DFT results

Ga4Tl4S3Se5 [P3m1] (+1% biaxial strain in the (0001) plane) was studied in PBE+D3(BJ), where its lattice strain Δd/d_0 of the (0001) planes equals -0.884 %. GeSiO4 [P321] (-2.4% biaxial strain in the (0001) plane) was studied in DFT-r2SCAN, where its lattice strain Δd/d_0 of the (0001) planes equals 0.751 %.